Computed values

DFT-r2SCAN run on orthorhombic ZnGeN2, gold substitutional on zinc, substituted fraction x = 1/8 finished: substitution energy = 4.4 eV
rMS-RPBEl run on TiRhPtAu (I-4m2) finished: density of states within about 0.4 eV of the Fermi level = 0.576 states/eV per atom
OFR2 run on Ag4Hg2Ge2PS7 (Cm), long dopant–dopant distance (remark: doubtful: it includes the strain energy of another functional's geometry) finished: interaction energy of the pair (negative for attraction) = -0.014 eV
DFT-r2SCAN run on Rb2NbO3F (I4mm), (100) surface, 8.0 Å thick film finished: electron affinity = 0.9 eV
DFT-r2SCAN run on Ta5Ru (P4/mmm) finished: formation energy = -0.2 eV/atom
DFT-HSE06 run on Mg2Ir3Zn6, thin film exposing the (100) face, ~9 Å thick, indexed on the ordered crystal's axes, outermost Mg replaced by Ca finished: work function = 3.1 eV
DFT-r2SCAN run on PdNiIn2 (Fm-3m), (110) surface, 4.5 Å thick film finished: surface energy = 0.9 J/m2
DFT-HSE06 run on AlB2AsPSb (Cm) finished: formation energy = 0.0 eV/atom